Calculations on AlNbPd (space group P63/mmc, no. 194) (at the lattice parameters of NbPdGa) with PBEsol yield a resistivity times mean free path, ρλ (along c) of 5.324 10⁻¹⁶ Ω m².

Calculations on ordered AuSeI0.25Br0.75 (space group P1, no. 1) with PBEsol yield an elastic Debye temperature of 123.3 K.

With EAM (force field), we obtain for AuPdZr2 (space group P4/mmm, no. 123) a bulk modulus of 140 GPa.

Calculations on Ba3CaFe2O9 (space group P-3m1, no. 164) with rMS-RPBEl (remark: doubtful: it includes the strain energy of another functional's geometry) yield a formation energy of -1.9 eV per atom.

Calculations on aluminium tantalate (space group Cmmm, no. 65) (at the lattice parameters of GaTaO4) with HSE06 yield a calculated band gap of 3.5 eV.

Calculations on ordered BaScAs0.5P0.5 (space group Imma, no. 74) with MACE-MPA-0 (machine-learned potential) yield a transverse speed of sound in a polycrystal of 1.743 km/s and an elastic Debye temperature of 181.5 K.

Calculations on LuO4W (space group Cmmm, no. 65) with PBEsol+U yield a volume of 13 Å³ per atom.

With SOGGA, we obtain for CaRaSe2 (space group R-3m, no. 166) a formation energy of -1.9 eV per atom.

With HSE06, we obtain for CdZn4O5 (space group R3m) (+2% biaxial strain in the (0001) plane) a volume of 13 Å³ per atom.

With Stillinger-Weber (force field), we obtain for ordered Cd0.5Zn0.5Se0.75Te0.25 (space group R3m, no. 160) a bulk modulus of 62 GPa.

Calculations on ordered In0.5Ga0.5S0.25Te0.75 (space group P3m1, no. 156) with r2SCAN+D3(BJ) yield a formation energy of -0.5 eV per atom.

When Sn (Fd-3m) is measured, the bulk modulus is 42.5 GPa (semiconducting form). Calculations on diamond cubic tin with PET-OMAD-S (machine-learned potential) yield a bulk modulus of 42 GPa.

With r²SCAN, we obtain for ordered Sc2Hf0.5Ti0.5Ir3 (space group C2/m, no. 12) (biaxial ε∥ = -0.5%, (100) plane) a density of states within about 0.4 eV of the Fermi level of 0.453 states/eV per atom, an energy relative to the unstrained cell of 0.925 meV/atom and a mean in-plane stress, positive in tension of -1.690 GPa.

With HSE06, we obtain for BaC3Ca2N6 (space group C2/m, no. 12) a calculated band gap of 4.5 eV.

With r2SCAN+SOC, we obtain for CsRbGa2S4 (space group C2) (remark: doubtful) a mean electron effective mass of 0.33 electron masses.

With HISS, we obtain for oxygen (space group P42/mnm, no. 136) (pressurized to 3 GPa) a calculated band gap of 4.4 eV.

With vdW-DF-cx, we obtain for delafossite O2PdRh a volume of 12 Å³ per atom.

Calculations on ScZr2Al (space group P4/mmm) with rVV10 yield a formation energy of -0.3 eV per atom.

With r²SCAN, we obtain for Ta2GaC MAX phase (space group P63/mmc) (+1.2% uniaxial strain along [1-100]) a density of states within about 0.2 eV of the Fermi level of 0.369 states/eV per atom, an energy relative to the unstrained cell of 1.653 meV/atom and a uniaxial stress, positive in tension of 3.054 GPa.

Calculations on Ir2In3 (space group P-3m1) with LAK yield a calculated band gap of 0.0 eV.

Calculations on Ag2S2Se2SiZn (space group C2, no. 5) with HSE06 yield a volume of 23 Å³ per atom.

With r²SCAN, we obtain for As2Au2BaLa (space group P-3m1, no. 164) (remark: doubtful) a resistivity times mean free path, ρλ (along c) of 628.0 10⁻¹⁶ Ω m².

Calculations on C3MoW2 (space group Cm, no. 8) with PET-OMat-S (machine-learned potential) yield a bulk modulus of 366 GPa.

Calculations on AgMg5 (space group P-62m, no. 189) with OFR2 yield a volume of 20 Å³ per atom.

With N12, we obtain for stannite Cu2MnSnSe4 (space group I-42m) (+1% biaxial strain in the (001) plane) a net magnetic moment of 0.6 μB per atom.

Calculations on potassium hexahydridosilicate (space group Fm-3m, no. 225) with HSE06 yield a lowest optical phonon at the zone centre (negative if imaginary) of 121.1 cm⁻¹.

With PBEsol, we obtain for AlGa11 (space group Cm, no. 8) a bulk modulus of 51 GPa.

With HSE06, we obtain for ordered In0.25Ga0.75Sb (space group P-43m, no. 215) a mean electron effective mass of 0.03 electron masses.

With PBEsol, we obtain for CoGeSi (space group P21/m, no. 11) a bulk modulus of 153 GPa.

Calculations on Mg2La3ScZr2O2 (space group Fmmm) with PBEsol yield a bulk modulus of 79 GPa.

Calculations on ordered BeMgSe1.5Te0.5 (space group R3m, no. 160) with PBEsol (remark: doubtful) yield a mean electron effective mass of 0.20 electron masses.

Calculations on AsBr2Cl4K2Na (space group I4/mmm, no. 139) with HSE06 yield a volume of 30 Å³ per atom.